DFT results

r2SCAN meta-GGA run on Ba₃LaNb₂O₉ [#164] finished: modulus of the niobium nuclear quadrupole coupling e²Qq/h = 5.52 MHz, maximum niobium nuclear quadrupole resonance (NQR) frequency = 0.920 MHz
r2SCAN meta-GGA run on La2Pt6AlGe [C2/m] finished: modulus of the aluminum nuclear quadrupole coupling e²Qq/h = 12.9 MHz, maximum aluminum nuclear quadrupole resonance (NQR) frequency = 3.83 MHz, electric field gradient Vzz at Ge = -8.54 ×10²¹ V/m², asymmetry parameter η of the Ge EFG tensor = 0.09, modulus of the germanium nuclear quadrupole coupling e²Qq/h = 40.5 MHz, maximum germanium nuclear quadrupole resonance (NQR) frequency = 6.74 MHz
r2SCAN meta-GGA run on Nb₃AsSe₃ [#176] finished: modulus of the arsenic nuclear quadrupole coupling e²Qq/h = 0.497 MHz, maximum arsenic nuclear quadrupole resonance (NQR) frequency = 0.249 MHz, electric field gradient Vzz at Se = 4.00 ×10²¹ V/m², asymmetry parameter η of the Se EFG tensor = 0.21
r2SCAN+U+rVV10 run on CuCoCl₃ [#12] finished: modulus of the cobalt nuclear quadrupole coupling e²Qq/h = 4.22 MHz, maximum cobalt nuclear quadrupole resonance (NQR) frequency = 0.904 MHz
r2SCAN meta-GGA run on ScHfCu₁₀ [#47] finished: modulus of the hafnium nuclear quadrupole coupling e²Qq/h = 1546 MHz, maximum hafnium nuclear quadrupole resonance (NQR) frequency = 331 MHz
r2SCAN+U run on Ca2MnO4 [Cmce] finished: modulus of the manganese nuclear quadrupole coupling e²Qq/h = 1.97 MHz, maximum manganese nuclear quadrupole resonance (NQR) frequency = 0.589 MHz
r2SCAN+U+rVV10 run on NiMnCl₄ [#10] finished: modulus of the manganese nuclear quadrupole coupling e²Qq/h = 7.46 MHz, maximum manganese nuclear quadrupole resonance (NQR) frequency = 1.98 MHz
r2SCAN meta-GGA run on PdCrGeO₆ [#102] finished: modulus of the germanium nuclear quadrupole coupling e²Qq/h = 11.3 MHz, maximum germanium nuclear quadrupole resonance (NQR) frequency = 1.73 MHz
r2SCAN+rVV10 run on RbMgAuS₂ [#67] finished: modulus of the magnesium nuclear quadrupole coupling e²Qq/h = 7.18 MHz, maximum magnesium nuclear quadrupole resonance (NQR) frequency = 2.15 MHz, electric field gradient Vzz at S = 8.53 ×10²¹ V/m², asymmetry parameter η of the S EFG tensor = 0.18, modulus of the sulfur nuclear quadrupole coupling e²Qq/h = 14.3 MHz, maximum sulfur nuclear quadrupole resonance (NQR) frequency = 7.20 MHz
r2SCAN meta-GGA run on PdIn₆Ge₂ [#189] finished: modulus of the germanium nuclear quadrupole coupling e²Qq/h = 9.50 MHz, maximum germanium nuclear quadrupole resonance (NQR) frequency = 1.58 MHz
r2SCAN meta-GGA run on L10 MgIn finished: modulus of the indium nuclear quadrupole coupling e²Qq/h = 79.0 MHz, maximum indium nuclear quadrupole resonance (NQR) frequency = 13.2 MHz
r2SCAN meta-GGA run on MgPd2Al5 [Immm] finished: modulus of the palladium nuclear quadrupole coupling e²Qq/h = 102 MHz, maximum palladium nuclear quadrupole resonance (NQR) frequency = 30.4 MHz
r2SCAN meta-GGA run on PaCuGe [#187] finished: modulus of the germanium nuclear quadrupole coupling e²Qq/h = 8.04 MHz, maximum germanium nuclear quadrupole resonance (NQR) frequency = 1.34 MHz
r2SCAN meta-GGA run on Hf8MnCo2 [C2/m] finished: modulus of the cobalt nuclear quadrupole coupling e²Qq/h = 46.5 MHz, maximum cobalt nuclear quadrupole resonance (NQR) frequency = 9.35 MHz
r2SCAN meta-GGA run on Sc₂MgIn₃ [#65] finished: modulus of the magnesium nuclear quadrupole coupling e²Qq/h = 5.03 MHz, maximum magnesium nuclear quadrupole resonance (NQR) frequency = 1.37 MHz
r2SCAN meta-GGA run on ordered SrGa₃.₅Al₀.₅ [#115] finished: modulus of the aluminum nuclear quadrupole coupling e²Qq/h = 7.26 MHz, maximum aluminum nuclear quadrupole resonance (NQR) frequency = 2.18 MHz
r2SCAN meta-GGA run on LaPtAlGe2 [I4mm] finished: modulus of the aluminum nuclear quadrupole coupling e²Qq/h = 8.92 MHz, maximum aluminum nuclear quadrupole resonance (NQR) frequency = 2.68 MHz, electric field gradient Vzz at Ge = -8.22 ×10²¹ V/m², asymmetry parameter η of the Ge EFG tensor = 0.70, modulus of the germanium nuclear quadrupole coupling e²Qq/h = 39.0 MHz, maximum germanium nuclear quadrupole resonance (NQR) frequency = 6.23 MHz
r2SCAN+rVV10 run on NaHgAlCl4 [P21/m] finished: modulus of the aluminum nuclear quadrupole coupling e²Qq/h = 3.91 MHz, maximum aluminum nuclear quadrupole resonance (NQR) frequency = 1.17 MHz
r2SCAN meta-GGA run on NaMnSeS [#59] finished: modulus of the sulfur nuclear quadrupole coupling e²Qq/h = 3.97 MHz, maximum sulfur nuclear quadrupole resonance (NQR) frequency = 2.03 MHz
r2SCAN meta-GGA run on CaAg₅Ga₂ [#71] finished: modulus of the gallium nuclear quadrupole coupling e²Qq/h = 24.4 MHz, maximum gallium nuclear quadrupole resonance (NQR) frequency = 12.4 MHz
r2SCAN meta-GGA run on Li₂Mg₂US₆ [#12] finished: modulus of the magnesium nuclear quadrupole coupling e²Qq/h = 2.03 MHz, maximum magnesium nuclear quadrupole resonance (NQR) frequency = 0.607 MHz, electric field gradient Vzz at U = 1.70 ×10²¹ V/m², asymmetry parameter η of the U EFG tensor = 0.73
r2SCAN+rVV10 run on NaLi₂TlI₄ [#121] finished: modulus of the iodine nuclear quadrupole coupling e²Qq/h = 120 MHz, maximum iodine nuclear quadrupole resonance (NQR) frequency = 34.5 MHz
r2SCAN meta-GGA run on Nb₅Ga₂Ge [#140] finished: modulus of the germanium nuclear quadrupole coupling e²Qq/h = 13.4 MHz, maximum germanium nuclear quadrupole resonance (NQR) frequency = 2.24 MHz
r2SCAN meta-GGA run on Nb₂PtAl [#123] finished: modulus of the aluminum nuclear quadrupole coupling e²Qq/h = 7.24 MHz, maximum aluminum nuclear quadrupole resonance (NQR) frequency = 2.17 MHz